Simulation summary

BaHf3O6 in P4/mmm / GGA-PBEsol / formation energy: -2.78 eV/atom
C14 Mn2Zr, +1.5% strain along the [11-20] axis, no transverse cell relaxation / GGA-PBEsol / average nearest-neighbor distance: 2.559 Å / distance from manganese to the closest atom in its first coordination shell: 2.395 Å / maximum first-shell bond length around manganese: 2.506 Å
fluorite-type NiSi2, -3% axial strain in the [001] direction / GGA-PBEsol (remark: without LO-TO splitting) / highest optical phonon frequency at Γ: 369 cm-1
Ge5Si2C in P3m1, +3% strain along the [11-20] axis, no transverse cell relaxation / DFT-LDA / strain energy: 8.332 meV per atom / uniaxial stress (tension positive): 4.747 GPa
GaTiLa2O6 in P4/mmm / GGA-PBE / theoretical band gap Eg: 0.00 eV
W2MoN3 in I4/mmm / GGA-PBE / volume: 10.4 Å³/atom
rutile HfO2, at a pressure of 6 GPa / GGA-PBE / dilatation ΔV/V: -2.655 %
In2TlP3 in P3m1 / SevenNet-l3i5 (machine-learned potential) / compression modulus: 50 GPa
α-AlLiO2, at a pressure of 12 GPa / LDA (VWN) / me*: 0.57 m_e
Ga6Al2NP7 in Pm / rSCAN (remark: doubtful: it includes the strain energy of another functional's geometry) / formation energy: -0.52 eV/atom
PbTaO3 in Pm-3m, at 20 GPa / r2SCAN meta-GGA / volume: 12.3 Å³/atom
SnS2 in I-42d / DFT-LDA (remark: doubtful: it includes the strain energy of another functional's geometry) / ΔE (vs. Fd-3m phase): 131.1 meV per atom
GaCuSTe in I2_12_12_1 / GGA-PBE / unit-cell edge length a: 5.708 Å / unit-cell parameter b: 5.765 Å / c lattice constant: 11.43 Å / theoretical density: 5.175 g/cm³ / average nearest-neighbor distance: 2.420 Å / distance from tellurium to the closest atom in its first coordination shell: 2.596 Å
Ni3Co3FeMn in P-4m2 / r2SCAN+rVV10 / total magnetic moment per atom: 1.66 μ_B/atom
I2O5 in P2_1/c, (010) in-plane biaxial strain of +3% / GGA-PBEsol / theoretical smallest direct gap: 2.725 eV
Zn2MgO3 in Cm, (010) in-plane biaxial strain of -1% / MACE-MPA-0+D3(BJ) (machine-learned potential) / volume: 11.9 Å³/atom
Cu3SnO4 in P3m1 / GGA-PBEsol / theoretical density: 6.207 g/cm³ / average nearest-neighbor distance: 1.973 Å / unit-cell edge length a: 3.271 Å / c lattice constant: 10.78 Å / avg. NN distance at the Cu site (4 neighbors): 1.982 Å
Ca2NH in P-3m1, keeping the Ca2NF lattice / GGA-PBEsol / theoretical band gap Eg: 1.64 eV
SnBaPCl in R3m / GGA-PBEsol / hole effective mass (harmonic mean over directions): 0.862 m_e / G_VRH: 14.57 GPa / Young's modulus E in the Hill approximation: 36.57 GPa / elastic constant C11: 55.95 GPa / elastic constant C12: 16.76 GPa
ordered W0.5Mo0.5Al5 in P312 / GGA-PBEsol / volume: 15.2 Å³/atom
ordered Sn0.125Si0.875C in P3m1 / HSE06@PBE / theoretical band gap Eg: 1.71 eV
ordered CoNi3Si1.5Ge0.5 in P3m1, at a pressure of 15 GPa / GGA-PBEsol / volume: 10.1 Å³/atom
PbGe2Si3N8 in Pm / r2SCAN0 / theoretical smallest direct gap: 3.607 eV
B3N2P in Cm, -1.2% axial strain in the [010] direction / GGA-PBEsol / me*: 0.48 m_e